HSE06 predicts that Pt on Ga's site in wurtzite GaN (space group P63mc) (charge -1, spin 1, about C3v symmetry, nucleus: Ga with 4 N at 1.93 to 1.95 Å, 6.38 Å from the atom with the most spin, mean of 6 alike) (remark: the sign means little, as η is near 1) has a CQ(⁶⁹Ga) of 3.45 MHz and an EFG asymmetry parameter η of 0.96.
DD-PBE0 on HSE06 geometries predicts that Li on Ga's site next to Zr on Ga's site in β-Ga2O3 (space group C2/m) (charge 0, spin 1/2, on the Ga site with 4 O at a mean 1.84 Å and the Ga site with 6 O at a mean 2.00 Å, about C1 symmetry, nucleus: Ga with 4 O at 1.81 to 1.89 Å, 1.89 Å from the atom with the most spin) has a CQ(⁶⁹Ga) of -24.3 MHz and a spin density integrated over the atom's Voronoi cell of -0.006 electrons.